DFT results

r2SCAN with semicore states gives a Zn atom (bonded to 4 O at 1.94 to 2.11 Å) in amorphous InGaZnO_x (In/Ga/Zn molar ratio 1/1/4) (pristine, quenched model 4) (remark: such values missed their lab check; a learned potential made the glass) a zinc-67 quadrupolar coupling C_Q of 20.0 MHz.
r2SCAN meta-GGA predicts that a Zn atom (with a share of the trapped electrons; neighbours O at 2.03, 2.03 and 2.07 Å; nearest metal In at 2.62 Å; 2.39 Å from the defect) at interstitial H (charge -1; as a hydroxyl; nearest metals Zn at 2.4 Å, In at 2.6 Å, Zn at 2.6 Å, In at 2.7 Å and Zn at 2.9 Å) in amorphous InGaZnO_x (In/Ga/Zn molar ratio 5/1/3) (remark: such values missed their lab check; a learned potential made the glass; it may ionize in a larger cell; metals trap two of the electrons, and in HSE06 such forms are almost never as stable as charge +1; includes a lasting rearrangement of the glass) has a zinc-67 quadrupolar coupling C_Q of 22.3 MHz and a quadrupolar asymmetry parameter η_Q of 0.35.
HSE06 on r2SCAN geometries gives a Zn atom (bonded to 3 O; 3.20 Å from the defect) at interstitial H (charge -1; as H on metal; nearest metals In at 1.8 Å, Zn at 2.0 Å, Zn at 2.5 Å, Ga at 3.2 Å and Zn at 3.2 Å) in amorphous InGaZnO4 (cooled at 270 K/ps) (remark: such values missed their lab check; a learned potential made the glass; usually not the lowest form at this charge; includes a lasting rearrangement of the glass) a zinc-67 quadrupolar coupling C_Q of 47.5 MHz.
r2SCAN meta-GGA gives a Zn atom (bonded to 4 O; 3.35 Å from the defect) at an O vacancy (charge +2; the missing O was bonded to 2 Ga and 1 Zn; nearest metals Ga at 1.7 Å, Zn at 1.9 Å, Ga at 1.9 Å, Zn at 3.3 Å and In at 3.3 Å) in amorphous InGaZnO_x (In/Ga/Zn molar ratio 1/1/2) (remark: such values missed their lab check; a learned potential made the glass; the structure isn't a minimum in HSE06; includes a lasting rearrangement of the glass) a zinc-67 quadrupolar coupling C_Q of 29.6 MHz and a quadrupolar asymmetry parameter η_Q of 0.42.
r2SCAN meta-GGA gives a Zn atom (bonded to 3 O; 3.03 Å from the defect) at interstitial H (charge +1; as a hydroxyl; nearest metals Zn at 2.3 Å, In at 2.5 Å, Zn at 2.7 Å, Zn at 2.7 Å and Zn at 2.8 Å) in a-InZnO (In:Zn = 1:3) (remark: such values missed their lab check; a learned potential made the glass; includes a lasting rearrangement of the glass) a zinc-67 quadrupolar coupling C_Q of 50.6 MHz and a quadrupolar asymmetry parameter η_Q of 0.28.
LAK on r2SCAN geometries gives a Zn atom (bonded to 4 O; 3.73 Å from the defect) at an O vacancy holding two H (charge 0; as two H on metals; the missing O was bonded to 3 In; nearest metals In at 2.0 Å, In at 2.3 Å, In at 2.8 Å, Zn at 3.5 Å and Zn at 3.6 Å) in a-InZnO (In:Zn = 1:5) (remark: such values missed their lab check; a learned potential made the glass) a zinc-67 quadrupolar coupling C_Q of -17.6 MHz.
r2SCAN meta-GGA predicts that a Zn atom (bonded to 4 O at 1.91 to 2.02 Å) in a-InZnO (In:Zn = 1:1) (pristine, quenched model 3) (remark: such values missed their lab check; a learned potential made the glass) has a zinc-67 quadrupolar coupling C_Q of 11.1 MHz and a quadrupolar asymmetry parameter η_Q of 0.74.
r2SCAN meta-GGA gives a Zn atom (bonded to 4 O; 2.38 Å from the defect) at interstitial H (charge +1; as a hydroxyl; nearest metals Zn at 2.4 Å, Zn at 2.4 Å, In at 2.5 Å, Zn at 2.8 Å and In at 2.9 Å) in amorphous InGaZnO_x (In/Ga/Zn molar ratio 5/1/6) (remark: such values missed their lab check; a learned potential made the glass) a zinc-67 quadrupolar coupling C_Q of -15.2 MHz and a quadrupolar asymmetry parameter η_Q of 0.68.
HSE06 on r2SCAN geometries gives a Zn atom (bonded to 5 O at 1.94 to 2.15 Å) in amorphous Ga-Zn oxide (Ga:Zn = 1:2) (defect-free, quenched sample 2) (remark: such values missed their lab check; a learned potential made the glass) a zinc-67 quadrupolar coupling C_Q of -16.1 MHz.
HSE06 on r2SCAN geometries gives a Zn atom (bonded to 4 O and 1 H; to 4 O without the defect; 2.05 Å from the defect) at interstitial H (charge -1; as H on metal; nearest metals Ga at 1.6 Å, Zn at 2.1 Å, Ga at 2.7 Å, Ga at 3.1 Å and Ga at 3.2 Å) in amorphous In-Ga-Zn oxide (In:Ga:Zn = 1:2:1) (remark: such values missed their lab check; a learned potential made the glass; usually not the lowest form at this charge; includes a lasting rearrangement of the glass) a zinc-67 quadrupolar coupling C_Q of 30.4 MHz.
r2SCAN meta-GGA predicts that a Zn atom (bonded to 4 O; 2.05 Å from the defect) at an O vacancy holding one H (charge -1; as H on metal; the missing O was bonded to 2 Ga and 2 Zn; nearest metals Ga at 1.3 Å, Zn at 1.8 Å, Zn at 2.0 Å, Zn at 3.1 Å and Ga at 3.6 Å) in amorphous In-Ga-Zn oxide (In:Ga:Zn = 1:3:6) (remark: such values missed their lab check; a learned potential made the glass; metals trap two of the electrons, and in HSE06 such forms are almost never as stable as charge +1; includes a lasting rearrangement of the glass; the sign means little, as η is near 1) has a zinc-67 quadrupolar coupling C_Q of 19.5 MHz and a quadrupolar asymmetry parameter η_Q of 0.93.
LAK on r2SCAN geometries predicts that a Zn atom (bonded to 5 O; to 4 O without the defect; 2.67 Å from the defect) at interstitial H (charge -1; as H on metal; nearest metals Zn at 1.7 Å, In at 1.9 Å, In at 2.6 Å, Zn at 2.7 Å and In at 3.0 Å) in amorphous InGaZnO_x (In/Ga/Zn molar ratio 2/1/1) (remark: such values missed their lab check; a learned potential made the glass; usually not the lowest form at this charge) has a zinc-67 quadrupolar coupling C_Q of -23.2 MHz.
r2SCAN meta-GGA predicts that a Zn atom (bonded to 4 O; 2.59 Å from the defect) at interstitial H (charge -1; as a hydroxyl; nearest metals Zn at 2.6 Å, In at 2.7 Å, In at 2.7 Å, Zn at 2.9 Å and In at 2.9 Å) in amorphous InGaZnO_x (In/Ga/Zn molar ratio 2/1/2) (remark: such values missed their lab check; a learned potential made the glass; it may ionize in a larger cell; metals trap two of the electrons, and in HSE06 such forms are almost never as stable as charge +1) has a zinc-67 quadrupolar coupling C_Q of 31.3 MHz and a quadrupolar asymmetry parameter η_Q of 0.10.
HSE06 on r2SCAN geometries predicts that a Zn atom (bonded to 4 O; 3.40 Å from the defect) at an O vacancy holding one H (charge +1; as H on metal; the missing O was bonded to 3 In; nearest metals In at 2.0 Å, In at 2.1 Å, In at 2.2 Å, In at 3.2 Å and Ga at 3.6 Å) in amorphous InGaZnO_x (In/Ga/Zn molar ratio 3/1/1) (remark: such values missed their lab check; a learned potential made the glass) has a zinc-67 quadrupolar coupling C_Q of 21.5 MHz.
r2SCAN meta-GGA predicts that a Zn atom (bonded to 5 O at 1.94 to 2.39 Å) in amorphous InGaZnO_x (In/Ga/Zn molar ratio 3/1/2) (pristine, quenched model 1) (remark: such values missed their lab check; a learned potential made the glass) has a zinc-67 quadrupolar coupling C_Q of -14.4 MHz and a quadrupolar asymmetry parameter η_Q of 0.84.
LAK on r2SCAN geometries gives a Zn atom (bonded to 5 O; 3.08 Å from the defect) at an O vacancy holding one H (charge +1; as H on metal; the missing O was bonded to 3 In and 1 Zn; nearest metals In at 2.1 Å, In at 2.3 Å, Zn at 2.4 Å, In at 2.7 Å and Zn at 3.1 Å) in amorphous InGaZnO_x (In/Ga/Zn molar ratio 4/2/3) (remark: such values missed their lab check; a learned potential made the glass; the sign means little, as η is near 1) a zinc-67 quadrupolar coupling C_Q of -12.3 MHz.